Computed values

Crystal & Symmetry & Theory & Remark & Energy of mixing from Zr6VSb2 and Hf6VSb2 in the P-62m structure [meV/atom] \\
\hline
VZr5HfSb2 & Amm2 & WC & doubtful: it includes the strain energy of another functional's geometry & 11.19 \\